Calculated properties

r²SCAN+rVV10 predicts that Br9Cu2SnTl3 (space group P-3m1) has an EFG V_zz (Cu) of 0.35 ×10²¹ V/m², an EFG asymmetry (Cu) of 0.00, a magnitude of e²qQ/h at the Cu site of 1.86 MHz, a highest nuclear quadrupole resonance frequency of copper of 0.928 MHz, an EFG V_zz (Sn) of -0.20 ×10²¹ V/m² and an EFG asymmetry (Sn) of 0.00.

r²SCAN+rVV10 predicts that Tl2CdSnS4 (space group I-42m) has an EFG V_zz (Tl) of -5.75 ×10²¹ V/m², an EFG asymmetry (Tl) of 0.02, an EFG V_zz (Cd) of -6.56 ×10²¹ V/m², an EFG asymmetry (Cd) of 0.00, an EFG V_zz (Sn) of -3.62 ×10²¹ V/m² and an EFG asymmetry (Sn) of 0.00.

DFT (r2SCAN) predicts that BaCuF5 (space group Immm) has an EFG V_zz (Ba) of -12.4 ×10²¹ V/m², an EFG asymmetry (Ba) of 0.37, a magnitude of e²qQ/h at the Ba site of 70.6 MHz, a highest nuclear quadrupole resonance frequency of barium of 36.1 MHz, an EFG V_zz (Cu) of -30.1 ×10²¹ V/m² and an EFG asymmetry (Cu) of 0.03.

r²SCAN+rVV10 gives Cl6OsRbTl (space group C2) an EFG V_zz (Tl) of 6.46 ×10²¹ V/m² and an EFG asymmetry (Tl) of 0.48.